Calculated properties

CuSr (R-3m) was studied in r2SCAN+rVV10, where its elastic shear modulus equals 11.6 GPa, its elastic modulus equals 30.4 GPa, its Poisson's coefficient ν equals 0.31, its volumetric mass density equals 4.10 g/cc, its B equals 25.1 GPa and its universal elastic anisotropy (AU) equals 1.5.